Computed values

## ZrNbCN (space group P21/m)
r²SCAN results
formation energy per atom: -1.3 eV/atom

## SrCa3S4 (space group P4/mmm)
r²SCAN results
lattice parameter along the a axis: 4.105 Å
lattice constant c: 11.58 Å
mass density: 2.860 g/cm^3
average distance from each atom to its closest neighbor: 2.850 Å

## Mg4Au4GaHg3 (space group #215)
HSE06 results
formation energy per atom: -0.3 eV/atom

## CuZn3Te4 (space group #215), +2% biaxial strain in the (110) plane
PBEsol+D3(BJ) results
remark: doubtful: the k-mesh, or the interpolation on it, may be too coarse
DOS near EF (about ±0.2 eV): 0.489 states/eV per atom

## BaHOBr (space group #186)
HSE06 results
mass density: 4.058 g/cm^3
average distance from each atom to its closest neighbor: 1.931 Å
lattice parameter along the a axis: 4.483 Å
lattice constant c: 11.01 Å
mean distance between the barium site and the 3 closest atoms: 2.668 Å

## Hg3BeSe2Te2 (space group #160)
BLYP results
DOS near EF (about ±0.2 eV): 0.045 states/eV per atom

## ZnInF5 (space group #15)
LDA results
remark: doubtful: it includes the strain energy of another functional's geometry
formation energy per atom: -2.6 eV/atom

## SrAg2Al3 (space group #191)
r²SCAN results
mass density: 5.272 g/cm^3
average distance from each atom to its closest neighbor: 2.824 Å
lattice parameter along the a axis: 5.630 Å
lattice constant c: 4.410 Å
mean distance between the silver site and the 6 closest atoms: 2.739 Å